First-principles data

According to HSE06 hybrid DFT, a Be atom occupying a Ga lattice site next to a vacancy on the Ga sublattice in beta-Ga2O3 [C2/m] (charge -1, spin 1/2, on the Ga site with 4 O at a mean 1.84 Å and the Ga site with 6 O at a mean 2.00 Å, about C1 symmetry, nucleus: Ga with 5 O at 1.86 to 2.05 Å, 2.72 Å from the atom with the most spin) (remark: this charge is never the stable one; the ground state is unsure; the isotropic part lacks core polarization) has a Fermi contact term for ⁶⁹Ga of -10.5 MHz and a b(⁶⁹Ga) (axial hf term, A∥ = a + 2b) of 1.02 MHz.
At the RPBE on rescaled r2SCAN geometries level, S trapped at a vacancy of C in TaC [Fm-3m] (S next to 6 Ta and 12 C) (remark: not checked against measurements; the small cell strains the interstitial, raising its energy) shows an interstitial S–vacancy binding energy without zero-point correction (positive = attractive) of 5.52 eV and a S–vacancy binding energy (relative to interstitial S, positive for attraction, with r2SCAN ZPE correction) of 5.52 eV.
At the r2SCAN on HSE06 geometries level, a Pt atom occupying a Si lattice site in 4H-SiC [P6_3mc] (4H polytype, charge -2, spin 1, on the hexagonal site of Si, about C3v symmetry, nucleus: C with 3 Si at 1.82 to 1.83 Å and 1 Pt at 2.09 Å, 2.09 Å from the atom with the most spin, mean of 3 alike) (remark: the ground state is unsure; in a test radical the isotropic part was over 25% off the all-electron value) shows a carbon-13 contact hyperfine coupling of 17.9 MHz and an anisotropic ¹³C HFC A_aniso (A∥ = A_iso + 2A_aniso) of 8.66 MHz.
According to HSE06 hybrid DFT, missing oxygen atom in amorphous In-Ti oxide with an In-to-Ti atomic ratio of 5:1 (mean over 3 sites with 4 In around the O site, Fermi level at the conduction band minimum, against ½O2) (remark: a learned potential made the glass; not checked against measurements; single trapped electrons weren't searched, and may be lower in hybrids) has an E^f (q = +2) of 2.61 eV.